DFT results

Formula	Space group	Case	Method	Result
tetragonal Ca₄TlPb₃	P4/mmm, tetragonal	-	r²SCAN	D_calc 6.88 g/cm³; signed distance to the hull of all other phases (positive above) 13 meV per atom; cohesive energy Ec 2.97 eV per atom; electronic DOS g(EF) 0.44 per eV per atom
Zn7NiO8	R3m	temperature: 300	Boltzmann equation in r²SCAN+U	average phonon linewidth-to-frequency ratio at 300 K from the Boltzmann transport equation with r2SCAN+U 4.62 %
(110) B3 beryllium telluride surface	-	-	r²SCAN+rVV10	IP 5.5 eV
(111) cubic rhenium trioxide surface	Pm3̄m, cubic	-	r²SCAN	E_surf 0.9 J m⁻²
rhombohedral La₂Ti₄O₁₁	R3̄c, rhombohedral	-	HSE	calculated Eg 3.7 eV
Sc6ReRu7Sn2	R-3m	-	r²SCAN	average volume per atom 16 Å3/atom
monoclinic Sr₂PbTiO₆	P2₁/c, monoclinic	-	r²SCAN, averaged at 300 K, over all directions	⟨mh*⟩ 1.76 m₀
tetragonal PdIBr	I4̄, tetragonal	-	r²SCAN	D_calc 5.65 g/cm³; signed distance to the hull of all other phases (positive above) 22 meV per atom; cohesive energy Ec 2.57 eV per atom
ScHfTiB6	P-6m2	-	r²SCAN+rVV10	D_calc 6.58 g/cm³; signed distance to the hull of all other phases (positive above) 17 meV per atom; cohesive energy Ec 7.00 eV per atom; electronic DOS g(EF) 0.17 per eV per atom
trigonal NaSc₄B₄O₂N	P3̄m1, trigonal	-	r²SCAN	average volume per atom 11 Å3/atom
tetragonal NaNiGa₂Al₄	P4/mmm, tetragonal	-	phonons alone in PBEsol, at 300 K	electron mean free path λ (300 K) 12.5 nm
tetragonal CuHgCdInS₄	I4̄, tetragonal	-	r²SCAN+rVV10	modulus of rigidity 20 GPa; elastic modulus (E) 54 GPa